Computed values

r²SCAN+U predicts that triclinic Li₂MnV(PO₄)₂(OH)₂ (space group P1̄, No. 2) has a Li-site Vzz of 0.083 ×10²¹ V/m², an electric field gradient asymmetry η at the lithium nucleus of 0.56, an absolute value of eQV_zz/h at the lithium nucleus of 0.081 MHz, a highest pure quadrupole resonance frequency of lithium of 0.042 MHz, a Mn-site Vzz of -4.34 ×10²¹ V/m² and an electric field gradient asymmetry η at the manganese nucleus of 0.87.

r2SCAN predicts that tetragonal Ru₂Be₃ (space group P4/mbm, No. 127) has a Ru-site Vzz of -5.77 ×10²¹ V/m², an electric field gradient asymmetry η at the ruthenium nucleus of 0.67, an absolute value of eQV_zz/h at the ruthenium nucleus of 64.2 MHz and a highest pure quadrupole resonance frequency of ruthenium of 17.9 MHz.

r2SCAN gives rhombohedral Sr₄Th₃PuN₈ (space group R3̄m, No. 166) a Th-site Vzz of 39.9 ×10²¹ V/m², an electric field gradient asymmetry η at the thorium nucleus of 0.17, an absolute value of eQV_zz/h at the thorium nucleus of 3003 MHz and a highest pure quadrupole resonance frequency of thorium of 896 MHz.

r2SCAN gives CsCaCuH4 (space group P21/m) a Cs-site Vzz of -7.81 ×10²¹ V/m², an electric field gradient asymmetry η at the cesium nucleus of 0.98, an absolute value of eQV_zz/h at the cesium nucleus of 0.648 MHz, a highest pure quadrupole resonance frequency of cesium of 0.124 MHz, a Ca-site Vzz of -1.46 ×10²¹ V/m² and an electric field gradient asymmetry η at the calcium nucleus of 0.21.

r2SCAN gives orthorhombic RhSbSe (space group Pmn2₁, No. 31) a Se-site Vzz of -13.4 ×10²¹ V/m² and an electric field gradient asymmetry η at the selenium nucleus of 0.82.

r²SCAN+U predicts that triclinic BaCu(SeO₄)₂ (space group P1̄, No. 2) has a Ba-site Vzz of 7.27 ×10²¹ V/m², an electric field gradient asymmetry η at the barium nucleus of 0.21, an absolute value of eQV_zz/h at the barium nucleus of 41.5 MHz, a highest pure quadrupole resonance frequency of barium of 20.9 MHz, a Cu-site Vzz of -23.5 ×10²¹ V/m² and an electric field gradient asymmetry η at the copper nucleus of 0.05.

r²SCAN+rVV10 predicts that AgScP2S6 (space group P-31c) has an Ag-site Vzz of -1.85 ×10²¹ V/m², an electric field gradient asymmetry η at the silver nucleus of 0.00, a Sc-site Vzz of -1.67 ×10²¹ V/m², an electric field gradient asymmetry η at the scandium nucleus of 0.00, an absolute value of eQV_zz/h at the scandium nucleus of 8.87 MHz and a highest pure quadrupole resonance frequency of scandium of 1.90 MHz.

r2SCAN gives hexagonal LaYIn (space group P6₃/mmc, No. 194) a La-site Vzz of 7.65 ×10²¹ V/m², an electric field gradient asymmetry η at the lanthanum nucleus of 0.00, an absolute value of eQV_zz/h at the lanthanum nucleus of 38.1 MHz, a highest pure quadrupole resonance frequency of lanthanum of 8.16 MHz, an Y-site Vzz of 1.59 ×10²¹ V/m² and an electric field gradient asymmetry η at the yttrium nucleus of 0.00.

r2SCAN gives orthorhombic Y₂SiB₃ (space group Fmmm, No. 69) a Si-site Vzz of -1.46 ×10²¹ V/m² and an electric field gradient asymmetry η at the silicon nucleus of 0.27.

r2SCAN predicts that Hf3TaC4 (space group Cmmm) has a Ta-site Vzz of -4.95 ×10²¹ V/m², an electric field gradient asymmetry η at the tantalum nucleus of 0.98, an absolute value of eQV_zz/h at the tantalum nucleus of 379 MHz and a highest pure quadrupole resonance frequency of tantalum of 72.9 MHz.

r2SCAN predicts that tetragonal Zr₄TaRu₅ (space group P4/mmm, No. 123) has a Ta-site Vzz of -1.02 ×10²¹ V/m², an electric field gradient asymmetry η at the tantalum nucleus of 0.00, an absolute value of eQV_zz/h at the tantalum nucleus of 77.9 MHz and a highest pure quadrupole resonance frequency of tantalum of 16.7 MHz.

r²SCAN+rVV10 gives orthorhombic TaSe₂ (space group Fmm2, No. 42) a Ta-site Vzz of -18.0 ×10²¹ V/m², an electric field gradient asymmetry η at the tantalum nucleus of 0.08, an absolute value of eQV_zz/h at the tantalum nucleus of 1378 MHz, a highest pure quadrupole resonance frequency of tantalum of 295 MHz, a Se-site Vzz of -6.25 ×10²¹ V/m² and an electric field gradient asymmetry η at the selenium nucleus of 0.08.